According to r2SCAN+rVV10, the reaction La-O-H* + Ti(OMe)4 → La-O-Ti(OMe)3* + MeOH (next cycle's ligand exchange; following O-H* + LaCp3 → O-La(C5H5)2* + CpH and then O-La(C5H5)2* + H2O → O-La(C5H5)(OH)* + CpH and then O-La(C5H5)(OH)* + H2O → O-La(OH)2* + CpH; the grafted La is bonded to two O and two OH of the surface) on α-cristobalite SiO2(101) with 4.9 single silanols per nm² (1.63 nm² cell) (remark: this method missed its lab check on barriers; the starting surface has a lower form) has an activation energy from the adsorbed state of 0.77 eV, a transition-state energy relative to the separated reactants of -1.65 eV, a reverse barrier height measured from the adsorbed product state of 0.24 eV and an overall kinetic barrier (largest E_later − E_earlier over all pairs of states, counting desorption) of 1.29 eV.